DFT results

With r²SCAN, we obtain for a pair made of molybdenum-site rhenium and sulfur-site fluorine in 2H-molybdenum(IV) sulfide (P6₃/mmc) (2H phase, at the experimental lattice parameters, q = 0) (remark: such values missed their lab check, which had only other elements) an initial-state S 2p core-level binding energy shift relative to the pristine crystal for an atom 2.3 Å from the defect center of 0.17 eV, an initial-state Mo 3d BE shift vs. the perfect crystal (avg. of 2 atoms, 2.3 Å from defect center) of 0.28 eV, an initial-state S 2p BE shift vs. the perfect crystal (avg. of 2 atoms, 2.6 Å from defect center) of 0.10 eV, an initial-state S 2p core-level binding energy shift relative to the pristine crystal for an atom 3.3 Å from the defect center of -0.04 eV, an initial-state Mo 3d BE shift vs. the perfect crystal (avg. of 2 atoms, 3.4 Å from defect center) of 0.01 eV and an initial-state S 2p BE shift vs. the perfect crystal (avg. of 2 atoms, 3.5 Å from defect center) of 0.08 eV.